DFT results

InGa3Ge4O14 in R-3m, No. 166; hybrid DFT (HSE06) (remark: doubtful: the cell and its end members may not have kept one structure); energy of mixing from In2Ge2O7 and Ga2Ge2O7 in the Fd-3m structure -2.332 meV/atom
InGaGe2O7 in Imma, No. 74; DFT-LDA (remark: doubtful: the cell and its end members may not have kept one structure); energy of mixing from In2Ge2O7 and Ga2Ge2O7 in the Fd-3m structure -4.854 meV/atom